First-principles data

Q: What does SCAN give for gadolinium oxyselenide in P-3m1, No. 164 (uniaxial [0001] strain of +0.75%)?
A: The total magnetic moment per atom is 2.80 μB per atom.

Q: What does GGA-PBE give for GeSi2C3 in Cm, No. 8 (remark: doubtful: it includes the strain energy of another functional's geometry)?
A: The formation energy from the elements is 0.63 eV per atom.